Formula & Symmetry & Theory & Result \\
\hline
La2MgSnC & P4/mmm & r²SCAN & imaginary part of the interband dielectric function at 3 eV 14; imaginary part of the interband dielectric function at 5 eV 8.3 \\
tetragonal Ca$_{2}$Zn$_{4}$Ge$_{3}$Si & P$\bar{4}$m2, No. 115 & r²SCAN & imaginary part of the interband dielectric function at 0.5 eV 33; imaginary part of the interband dielectric function at 0.75 eV 19; imaginary part of the interband dielectric function at 1 eV 12; imaginary part of the interband dielectric function at 1.25 eV 8.0; imaginary part of the interband dielectric function at 1.5 eV 7.5; imaginary part of the interband dielectric function at 2 eV 19 \\
tetragonal barium copper gallium germanide (BaCu$_{2}$GaGe) & P4/nmm, No. 129 & r²SCAN & imaginary part of the interband dielectric function at 3 eV 8.2; imaginary part of the interband dielectric function at 5 eV 6.2 \\
cubic AgZr3N & Pm-3m & r²SCAN & imaginary part of the interband dielectric function at 3 eV 14; imaginary part of the interband dielectric function at 5 eV 5.7 \\
orthorhombic intermetallic Y$_{2}$PdPtGa$_{4}$ & Amm2, No. 38 & r²SCAN & imaginary part of the interband dielectric function at 3 eV 13; imaginary part of the interband dielectric function at 5 eV 10 \\
BaLaNi2Ge4 & Amm2 & r²SCAN & imaginary part of the interband dielectric function at 0.5 eV 46; imaginary part of the interband dielectric function at 0.75 eV 31; imaginary part of the interband dielectric function at 1 eV 20; imaginary part of the interband dielectric function at 1.25 eV 16; imaginary part of the interband dielectric function at 1.5 eV 15; imaginary part of the interband dielectric function at 2 eV 13 \\
InSn4Bi & C2/m & r²SCAN & imaginary part of the interband dielectric function at 0.5 eV 106; imaginary part of the interband dielectric function at 0.75 eV 59; imaginary part of the interband dielectric function at 1 eV 38; imaginary part of the interband dielectric function at 1.25 eV 35; imaginary part of the interband dielectric function at 1.5 eV 29; imaginary part of the interband dielectric function at 2 eV 28 \\
D019 YAl$_{3}$ & P6$_{3}$/mmc, No. 194 & r²SCAN & imaginary part of the interband dielectric function at 3 eV 20; imaginary part of the interband dielectric function at 5 eV 7.0 \\
Ba3Cu4Al2 & C2/m & r²SCAN & imaginary part of the interband dielectric function at 3 eV 5.4; imaginary part of the interband dielectric function at 5 eV 4.0 \\
tetragonal TlAc2CaN & P4/mmm & r2SCAN+rVV10 & imaginary part of the interband dielectric function at 0.5 eV 35; imaginary part of the interband dielectric function at 0.75 eV 24; imaginary part of the interband dielectric function at 1 eV 18; imaginary part of the interband dielectric function at 1.25 eV 17; imaginary part of the interband dielectric function at 1.5 eV 17; imaginary part of the interband dielectric function at 2 eV 16 \\
Ba2Cu3AgAs4 & P-4m2 & r²SCAN & imaginary part of the interband dielectric function at 3 eV 12; imaginary part of the interband dielectric function at 5 eV 7.6 \\
CaAg3Zn2 & Cmcm & r²SCAN & imaginary part of the interband dielectric function at 0.5 eV 74; imaginary part of the interband dielectric function at 0.75 eV 43; imaginary part of the interband dielectric function at 1 eV 40; imaginary part of the interband dielectric function at 1.25 eV 34; imaginary part of the interband dielectric function at 1.5 eV 23; imaginary part of the interband dielectric function at 2 eV 14 \\
tetragonal intermetallic Sr$_{2}$MgRh$_{4}$Sn$_{3}$ & P$\bar{4}$m2, No. 115 & r²SCAN & imaginary part of the interband dielectric function at 3 eV 7.7; imaginary part of the interband dielectric function at 5 eV 4.2 \\
orthorhombic intermetallic Tm$_{2}$NiSn$_{6}$ & Cmmm, No. 65 & r²SCAN & imaginary part of the interband dielectric function at 0.5 eV 56; imaginary part of the interband dielectric function at 0.75 eV 52; imaginary part of the interband dielectric function at 1 eV 33; imaginary part of the interband dielectric function at 1.25 eV 31; imaginary part of the interband dielectric function at 1.5 eV 33; imaginary part of the interband dielectric function at 2 eV 24 \\
orthorhombic intermetallic Mg$_{6}$Ga$_{5}$Sn & Immm, No. 71 & r²SCAN & imaginary part of the interband dielectric function at 0.5 eV 22; imaginary part of the interband dielectric function at 0.75 eV 7.5; imaginary part of the interband dielectric function at 1 eV 48; imaginary part of the interband dielectric function at 1.25 eV 20; imaginary part of the interband dielectric function at 1.5 eV 9.5; imaginary part of the interband dielectric function at 2 eV 23 \\
ε-Ti2N & P42/mnm & r²SCAN & imaginary part of the interband dielectric function at 0.5 eV 30; imaginary part of the interband dielectric function at 0.75 eV 30; imaginary part of the interband dielectric function at 1 eV 26; imaginary part of the interband dielectric function at 1.25 eV 20; imaginary part of the interband dielectric function at 1.5 eV 17; imaginary part of the interband dielectric function at 2 eV 19 \\